Calculated properties

Formula	Space group	Case	Functional	Result
MgC$_2$ (magnesium dicarbide)	#136	(110)-plane biaxial strain: +1.5%	PET-MAD-S 1.6 (machine-learned potential)	energy relative to the unstrained cell 3.515 meV/atom; mean in-plane stress, positive in tension 2.801 GPa
Ni$_4$CuAgIn$_6$	#10	+1.6% [100] uniaxial strain	PET-MAD-S 1.6 (machine-learned potential)	energy relative to the unstrained cell 1.641 meV/atom; uniaxial stress, positive in tension 1.775 GPa
Fe5Co2Pt2Ni	P4mm	+1.2% biaxial strain in the (100) plane	SevenNet-l3i5 (machine-learned potential)	energy relative to the unstrained cell 1.849 meV/atom; mean in-plane stress, positive in tension 2.097 GPa
TiSi$_3$NbC$_5$	#156	-1% [0001] uniaxial strain	CHGNet 0.3.0 (machine-learned potential)	energy relative to the unstrained cell 0.671 meV/atom; uniaxial stress, positive in tension -1.539 GPa